Computed values

Zr-Fe-Al compound Zr₂Fe₃Al [R3̄m] by r2SCAN meta-GGA → ⟨q_Bader⟩(Zr) 1.23 e, ⟨q_Bader⟩(Fe) -1.02 e, ⟨q_Bader⟩(Al) 0.61 e